DFT results

Task: estimate the DFT-HSE06 result for Ga$_4$LaRhSi$_2$ (P4/mmm, #123).
Answer: calculated band gap 0.00 eV

Q: What does LDA (VWN) give for FeSbTe (P2$_1$/c, #14)?
A: The calculated smallest direct gap is 0.465 eV.